First-principles data

compound & symmetry & method & remark & magnetic moment per atom [μB/atom] \\
\hline
rhombohedral lithium iron selenide (LiFeSe$_{2}$) & R3m & r2SCAN+rVV10 & - & 0.0 \\
monoclinic cesium lithium nickel fluoride (Cs$_{2}$LiNiF$_{6}$) & C2/m & r2SCAN+U & the magnetic order is undecided & 0.1 \\
tetragonal cesium hafnium fluoride (Cs$_{3}$Hf$_{2}$F$_{11}$) & I4/mmm & DFT (r2SCAN) & - & 0.0 \\
rhombohedral intermetallic Th$_{2}$Co$_{15}$Zn$_{2}$ & R$\bar{3}$m & DFT (r2SCAN) & - & 1.2 \\
CsCl-type MgRh & Pm$\bar{3}$m & DFT (r2SCAN) & - & 0.0 \\
trigonal lithium magnesium rhodium arsenide (Li$_{5}$Mg$_{2}$Rh$_{2}$As$_{3}$) & P3m1 & DFT (PBE) & - & 0.0 \\
rhombohedral magnesium chromium rhenium oxide (Mg$_{2}$CrReO$_{6}$) & R3 & r2SCAN+rVV10 & - & 0.0 \\
WOsSi & Cmcm & DFT (r2SCAN) & - & 0.0 \\
monoclinic barium iron iodide (BaFeI$_{4}$) & P2$_{1}$/m & DFT (r2SCAN) & - & 0.0 \\
Lu2Y3P4 & R-3m & r2SCAN+rVV10 & - & 0.0 \\
monoclinic mercury thorium fluoride (HgThF$_{6}$) & P2$_{1}$/m & DFT (r2SCAN) & - & 0.0 \\
monoclinic Zn$_{2}$(NH$_{2}$)Cl$_{3}$ & C2 & DFT (r2SCAN) & - & 0.0 \\
Co2Be3Si & C2 & DFT (r2SCAN) & - & 0.0 \\
cubic cesium niobium nitride (CsNbN$_{2}$) & Fd$\bar{3}$m & DFT (PBE) & - & 0.0 \\
Gd2AuBi4 & P-4m2 & DFT (r2SCAN) & - & 0.0 \\
monoclinic rubidium osmium oxide (Rb$_{2}$OsO$_{4}$) & C2/m & DFT (r2SCAN) & - & 0.0 \\